Simulation summary

According to r²SCAN, TlPt$_2$S$_3$ in P$\bar{3}$m1 has a normalized first moment of the occupied S 3p projected density of states about the VBM of -3.60 eV.
At the r²SCAN+rVV10 level, CsLiUS$_3$ in Cmcm shows a normalized first moment of the occupied S 3p projected density of states about the VBM of -2.65 eV.
At the r²SCAN+rVV10 level, Bi$_3$AsS$_3$ in P2$_1$/m shows a normalized first moment of the occupied As 4p projected density of states about the VBM of -2.32 eV, a S 3p electron count per atom (filled states) of 4.6 and a normalized first moment of the occupied S 3p projected density of states about the VBM of -2.54 eV.
At the r²SCAN+rVV10 level, Ba3CeMgS6 in R-3c shows a normalized first moment of the occupied S 3p projected density of states about the VBM of -1.33 eV.
According to r²SCAN+rVV10, CsTlZnCl$_4$ in P2$_1$/m has a normalized first moment of the occupied Zn 3d projected density of states about the VBM of -5.31 eV, a Cl 3p electron count per atom (filled states) of 5.6 and a normalized first moment of the occupied Cl 3p projected density of states about the VBM of -1.70 eV.
According to r²SCAN+rVV10, K$_3$NaNp$_3$Se$_8$ in R$\bar{3}$m has a normalized first moment of the occupied Se 4p projected density of states about the VBM of -1.81 eV.
At the r²SCAN+rVV10 level, Bi2Se2S in R-3m shows a normalized first moment of the occupied S 3p projected density of states about the VBM of -2.74 eV.
At the r²SCAN+rVV10 level, AgIn$_5$S$_8$ in C2 shows a normalized first moment of the occupied S 3p projected density of states about the VBM of -2.80 eV.
At the r²SCAN level, MnSn$_3$S$_6$ in P2$_1$/m shows a normalized first moment of the occupied S 3p projected density of states about the VBM of -3.02 eV.
At the r²SCAN+rVV10 level, RbTl$_3$Cl$_4$ in Cmmm shows a normalized first moment of the occupied Cl 3p projected density of states about the VBM of -2.13 eV.
According to r²SCAN+rVV10, Bi$_2$RhS$_4$Cl in C2/m has a normalized first moment of the occupied S 3p projected density of states about the VBM of -3.06 eV, a Cl 3p electron count per atom (filled states) of 5.5 and a normalized first moment of the occupied Cl 3p projected density of states about the VBM of -2.95 eV.
According to r²SCAN+rVV10, MgMnSb$_2$S$_4$Br$_2$ in C2/m has a normalized first moment of the occupied S 3p projected density of states about the VBM of -3.14 eV, a Br 4p electron count per atom (filled states) of 5.7 and a normalized first moment of the occupied Br 4p projected density of states about the VBM of -2.55 eV.
At the r²SCAN+U level, Cs3PuCl7 in Cm shows a normalized first moment of the occupied Cl 3p projected density of states about the VBM of -1.52 eV.
At the r²SCAN+rVV10 level, Sb$_3$SeCl$_7$ in Cm shows a normalized first moment of the occupied Cl 3p projected density of states about the VBM of -2.53 eV.
According to r²SCAN+rVV10, K$_3$TlCl$_6$ in P2$_1$/c has a normalized first moment of the occupied Cl 3p projected density of states about the VBM of -0.74 eV.
According to r²SCAN+rVV10, CdIn$_2$SnBr$_6$ in P4mm has a normalized first moment of the occupied Sn 5s projected density of states about the VBM of -5.63 eV, a Sn 5p electron count per atom (filled states) of 1.5, a Br 4p electron count per atom (filled states) of 5.5 and a normalized first moment of the occupied Br 4p projected density of states about the VBM of -3.02 eV.